Calculated properties

At the PBEsol (partly with r²SCAN force constants) + T-matrix and Boltzmann transport level, Mo on Ga's site in wurtzite GaN in P63mc (charge +3, no free-carrier scattering, 1e20 defects/cm³, averaged over directions) (remark: the same calculation in r2SCAN missed its lab check on dopants that give free carriers; the defect's scattering is probably a little low; from a small supercell, whose images affect the defect strongly) shows a 200 K lattice thermal conductivity of 181 W m⁻¹ K⁻¹, a 400 K lattice thermal conductivity of 87.7 W m⁻¹ K⁻¹ and a 600 K lattice thermal conductivity of 60.3 W m⁻¹ K⁻¹. At the PBEsol (partly with r²SCAN force constants) + T-matrix and Boltzmann transport level, a vacancy on O's site in ZnInGaO4 in R3m (ordered model, (1 Zn + 3 In)-coordinated O site, neutral, 1e20 defects/cm³, averaged over directions) (remark: the same calculation in r2SCAN missed its lab check; the real, disordered material conducts heat much less well; a lower structure may have been missed; this charge state may not be the stable one) shows a 200 K lattice thermal conductivity of 23.5 W m⁻¹ K⁻¹, a 400 K lattice thermal conductivity of 11.6 W m⁻¹ K⁻¹ and a 600 K lattice thermal conductivity of 7.87 W m⁻¹ K⁻¹. According to PBEsol (partly with r²SCAN force constants) + T-matrix and Boltzmann transport, a cobalt dopant on an indium site (CoIn) in bixbyite In2O3 in Ia-3, #206 (In(S6) site, charge q = 0, n_def = 1e20 cm⁻³) (remark: the same calculation in r2SCAN missed its lab check) has a 200 K lattice thermal conductivity of 20.1 W m⁻¹ K⁻¹, a 400 K lattice thermal conductivity of 8.83 W m⁻¹ K⁻¹ and a 600 K lattice thermal conductivity of 5.92 W m⁻¹ K⁻¹. According to HSE06 (partly with r²SCAN force constants) + T-matrix and Boltzmann transport, Mo on C's site in C in Fd-3m (charge -1, 1 unpaired electron, no free-carrier scattering, 1e20 defects/cm³) (remark: the same calculation in r2SCAN missed its lab check on dopants that give free carriers; leaves out scattering by the defect's spin or reorientation; rough, as its electronic state depends on the k-points; the force constants are rough) has a 200 K lattice thermal conductivity of 713 W m⁻¹ K⁻¹, a 400 K lattice thermal conductivity of 468 W m⁻¹ K⁻¹ and a 600 K lattice thermal conductivity of 424 W m⁻¹ K⁻¹. According to PBEsol (partly with r²SCAN force constants) + T-matrix and Boltzmann transport, Mo on Al's site in alpha-Al2O3 in R-3c (neutral, 3 unpaired electrons, 1e20 defects/cm³, averaged over directions) (remark: the same calculation in r2SCAN missed its lab check; leaves out scattering by the defect's spin or reorientation) has a 200 K lattice thermal conductivity of 46.8 W m⁻¹ K⁻¹, a 400 K lattice thermal conductivity of 20.9 W m⁻¹ K⁻¹ and a 600 K lattice thermal conductivity of 14.1 W m⁻¹ K⁻¹. According to PBEsol (partly with r²SCAN force constants) + T-matrix and Boltzmann transport, a hydrogen dopant on a carbon site (HC) in 3C-SiC in F-43m, #216 (neutral, off-center H, 1 unpaired electron, defect concentration 1×10²⁰ cm⁻³) (remark: the same calculation in r2SCAN missed its lab check; leaves out scattering by the defect's spin or reorientation; may not be converged in the phonon mesh; from a small supercell, whose images affect the defect strongly) has a 200 K lattice thermal conductivity of 243 W m⁻¹ K⁻¹, a 400 K lattice thermal conductivity of 138 W m⁻¹ K⁻¹ and a 600 K lattice thermal conductivity of 101 W m⁻¹ K⁻¹. According to r²SCAN + T-matrix and Boltzmann transport, lithium in an interstitial position (Li_i) in monoclinic HfO2 in P21/c, #14 (charge state +1, free-carrier scattering neglected, defect concentration 1 × 10²⁰ cm⁻³, directionally averaged) (remark: this method missed its lab check on dopants that give free carriers; the defect's scattering is probably a little low; the host's anharmonic force constants fit less well than usual) has a 200 K lattice thermal conductivity of 18.6 W m⁻¹ K⁻¹, a 400 K lattice thermal conductivity of 8.91 W m⁻¹ K⁻¹ and a 600 K lattice thermal conductivity of 6.07 W m⁻¹ K⁻¹. At the PBEsol (partly with r²SCAN force constants) + T-matrix and Boltzmann transport level, Si on Al's site in zinc-blende AlAs in F-43m (charge +1, no free-carrier scattering, 1e20 defects/cm³) (remark: the same calculation in r2SCAN missed its lab check on dopants that give free carriers; the defect's scattering is probably a little low) shows a 200 K lattice thermal conductivity of 89.6 W m⁻¹ K⁻¹, a 400 K lattice thermal conductivity of 41.4 W m⁻¹ K⁻¹ and a 600 K lattice thermal conductivity of 25.7 W m⁻¹ K⁻¹. According to PBEsol (partly with r²SCAN force constants) + T-matrix and Boltzmann transport, Bi on Si's site in diamond cubic Si in Fd-3m (charge +1, no free-carrier scattering, 1e20 defects/cm³) (remark: the same calculation in r2SCAN missed its lab check on dopants that give free carriers; from a small supercell, whose images affect the defect strongly) has a 200 K lattice thermal conductivity of 66.4 W m⁻¹ K⁻¹, a 400 K lattice thermal conductivity of 41.1 W m⁻¹ K⁻¹ and a 600 K lattice thermal conductivity of 29.9 W m⁻¹ K⁻¹. According to r²SCAN + T-matrix and Boltzmann transport, iron in an interstitial position (Fe_i) in beta-Si3N4 (q = +1, S = 3/2, n_def = 1×10²⁰ cm⁻³, without phonon–carrier scattering, orientational average) (remark: this method missed its lab check on dopants that give free carriers; the defect's scattering is probably a little low; leaves out scattering by the defect's spin or reorientation; this method makes the pure crystal's conductivity far too high) has a 200 K lattice thermal conductivity of 225 W m⁻¹ K⁻¹, a 400 K lattice thermal conductivity of 104 W m⁻¹ K⁻¹ and a 600 K lattice thermal conductivity of 65.9 W m⁻¹ K⁻¹. At the HSE06 (partly with r²SCAN force constants) + T-matrix and Boltzmann transport level, substitutional copper (CuGe) in diamond-cubic Ge ([defect] = 1×10²⁰ cm⁻³, q = -3, ignoring scattering from mobile carriers) (remark: the same calculation in r2SCAN missed its lab check on dopants that give free carriers; from a small supercell, whose images affect the defect strongly) shows a 200 K lattice thermal conductivity of 57.3 W m⁻¹ K⁻¹, a 400 K lattice thermal conductivity of 32.2 W m⁻¹ K⁻¹ and a 600 K lattice thermal conductivity of 22.7 W m⁻¹ K⁻¹. According to PBEsol (partly with r²SCAN force constants) + T-matrix and Boltzmann transport, iron in an interstitial position (Fe_i) in B1 MgO (defect density 1e20 cm-3, +2 charge state, 4 unpaired spins, electron-phonon scattering not included) (remark: the same calculation in r2SCAN missed its lab check on dopants that give free carriers; the defect's scattering is probably a little low; leaves out scattering by the defect's spin or reorientation) has a 200 K lattice thermal conductivity of 40.3 W m⁻¹ K⁻¹, a 400 K lattice thermal conductivity of 25.3 W m⁻¹ K⁻¹ and a 600 K lattice thermal conductivity of 17.9 W m⁻¹ K⁻¹. According to r²SCAN + T-matrix and Boltzmann transport, a silicon dopant on an arsenic site (SiAs) in zinc-blende GaAs ([defect] = 1×10²⁰ cm⁻³, q = -1, ignoring scattering from mobile carriers) (remark: this method missed its lab check on dopants that give free carriers; the defect's scattering is probably a little low) has a 200 K lattice thermal conductivity of 55.0 W m⁻¹ K⁻¹, a 400 K lattice thermal conductivity of 26.9 W m⁻¹ K⁻¹ and a 600 K lattice thermal conductivity of 17.4 W m⁻¹ K⁻¹. According to r²SCAN + T-matrix and Boltzmann transport, a vacant P lattice site in c-BP ([defect] = 1×10²⁰ cm⁻³, q = +1, ignoring scattering from mobile carriers) (remark: this method missed its lab check on dopants that give free carriers; a lower structure may have been missed; this charge state may not be the stable one) has a 200 K lattice thermal conductivity of 230 W m⁻¹ K⁻¹, a 400 K lattice thermal conductivity of 116 W m⁻¹ K⁻¹ and a 600 K lattice thermal conductivity of 85.7 W m⁻¹ K⁻¹. At the r²SCAN + T-matrix and Boltzmann transport level, In on Al's site in AlSb in F-43m (neutral, 1e20 defects/cm³) (remark: this method missed its lab check) shows a 200 K lattice thermal conductivity of 43.7 W m⁻¹ K⁻¹, a 400 K lattice thermal conductivity of 24.7 W m⁻¹ K⁻¹ and a 600 K lattice thermal conductivity of 16.9 W m⁻¹ K⁻¹. At the HSE06 (partly with r²SCAN force constants) + T-matrix and Boltzmann transport level, In on B's site in cubic BAs in F-43m (neutral, 1e20 defects/cm³) (remark: the same calculation in r2SCAN missed its lab check; from a small supercell, whose images affect the defect strongly) shows a 200 K lattice thermal conductivity of 176 W m⁻¹ K⁻¹, a 400 K lattice thermal conductivity of 119 W m⁻¹ K⁻¹ and a 600 K lattice thermal conductivity of 97.7 W m⁻¹ K⁻¹.